At the a mean-field microkinetic model on RPBE//rev-vdW-DF2 (worse than guessing on published processes) level, thermal ALD of Mo on Mo(110) from MoI4, then Al(CH3)3 (doses: 10 Pa for 2 s then 100 Pa for 10 s, with 5 s purges) (remark: this model missed its lab check; saturation is unsure, as dense layers rebuild the surface; no growth of Mo, with solid C favoured; that may be false, as this functional puts deposition too far uphill) shows a net Mo growth per cycle (100 °C) of 0.00 atoms/nm², a net Mo growth per cycle (300 °C) of 0.00 atoms/nm² and a net Mo growth per cycle (400 °C) of 0.00 atoms/nm².